{"compound": "DyMoO4F", "space_group": "P21/c", "method": "r²SCAN", "bulk modulus [GPa]": 94}
{"compound": "C13H9AgN4O3", "space_group": "Cc", "method": "r2SCAN+rVV10", "bulk modulus [GPa]": 18}
{"compound": "Y2Ni2Pt", "space_group": "Immm", "method": "r²SCAN", "bulk modulus [GPa]": 121}
{"compound": "La3CuAl3", "space_group": "C2/m", "method": "r²SCAN", "bulk modulus [GPa]": 46}
{"compound": "Ni5Ge2", "space_group": "P63cm", "method": "r²SCAN", "bulk modulus [GPa]": 197}
{"compound": "HgGeSe", "space_group": "P21/m", "method": "r2SCAN+rVV10", "bulk modulus [GPa]": 30}
{"compound": "C20H40N4P2", "space_group": "P-1", "method": "r2SCAN+rVV10", "bulk modulus [GPa]": 11}
{"compound": "BaPtSeO6", "space_group": "P312", "method": "r²SCAN", "bulk modulus [GPa]": 112}